ZnInGaO4 (R3m, rhombohedral), substitutional Y impurity at the Zn site (Y_{Zn}), ordered host, 1×10²⁰ defects per cm³ in charge state +1, at 300 K, within the RTA, excluding free-carrier scattering
functional: r2SCAN + T-matrix and Boltzmann transport
remark: this method missed its lab check on dopants that give free carriers; the defect's scattering is probably a little low; the real, disordered material conducts heat much less well
phonon mean-free-path threshold below which 50% of heat conduction occurs: 180 nm